Formula & Space group & Method & Result \\
\hline
KSnSb & P6_3mc, No. 186 & HSE06+D3 & formation energy -0.39 eV per atom \\
NaCl-type ThN & - & DFT (r2SCAN) & resistivity at 300 K of a square wire 8 nm wide in r2SCAN 30.5 μΩ cm \\